Crystal; Symmetry; Case; Method; Result
orthorhombic Fe6Ni5Pt; Cmmm; -; r2SCAN + SOC; "magneto-crystalline anisotropy energy density K_MCA 1.31 MJ/m³; magneto-crystalline anisotropy energy E_MCA 0.10 meV per magnetic atom; anisotropy field 1.9 T; dimensionless magnetic hardness (κ) 0.73; theoretical maximum energy product 613 kJ/m³"
monoclinic C12H22Au2Cl6F4P2; C2/m; -; r2SCAN+rVV10; "gold electric field gradient (Vzz) -57.9 ×10²¹ V/m²; quadrupole asymmetry parameter for gold 0.07; Au quadrupolar coupling constant CQ (absolute value) 766 MHz; highest Au NQR frequency 383 MHz"
cubic TaMnFeGe; F-43m; -; HSE06 + SOC; "intrinsic electrical conductivity divided by the relaxation time at 600 K 4.4e-05 ×10¹⁸ per Ω m s; intrinsic electrical conductivity divided by the relaxation time at 900 K 0.0044 ×10¹⁸ per Ω m s"
rhombohedral LaPt2Cu; R-3m; -; r²SCAN; "platinum electric field gradient (Vzz) -27.4 ×10²¹ V/m²; quadrupole asymmetry parameter for platinum 0.07"
cubic Cs2RbRuCl6; Fm-3m; -; r2SCAN+rVV10; "avg. Bader vol. (Cs) 40.6 Å3; avg. Bader vol. (Rb) 24.6 Å3; avg. Bader vol. (Ru) 13.2 Å3; avg. Bader vol. (Cl) 32.1 Å3"
6H-CdI2; P3m1; negative charge carriers (e⁻); r2SCAN + SOC; "Seebeck coefficient (1e+18 cm⁻³ doping, 300 K) -523 μV K⁻¹; Seebeck coefficient (1e+19 cm⁻³ doping, 300 K) -326 μV K⁻¹; Seebeck coefficient (1e+20 cm⁻³ doping, 300 K) -142 μV K⁻¹; Seebeck coefficient (1e+21 cm⁻³ doping, 300 K) -41 μV K⁻¹"
WTcTe4; P1; -; r2SCAN+rVV10; "nearest-neighbour W–Te distance 2.62 Å; nearest-neighbour Tc–Te distance 2.64 Å"
trigonal SrCrAsO6; P312; -; r2SCAN+U; "u_rms,∥c(Sr, 298 K) 0.076 Å; u_rms,⊥c(Sr, 298 K) 0.098 Å; u_rms,∥c(Cr, 298 K) 0.084 Å; u_rms,⊥c(Cr, 298 K) 0.066 Å; u_rms,∥c(As, 298 K) 0.084 Å; u_rms,⊥c(As, 298 K) 0.065 Å"